{"formula": "selenium", "sg": "P3_121", "case": "+1.5% biaxial strain parallel to (0001)", "xc": "PBE+D3(BJ)", "remark": "doubtful", "direction-averaged optical dielectric constant": 18.89, "lab value": "unstrained Se (P3121): electronic permittivity 6.6 (in the basal plane, crystalline, infrared)"}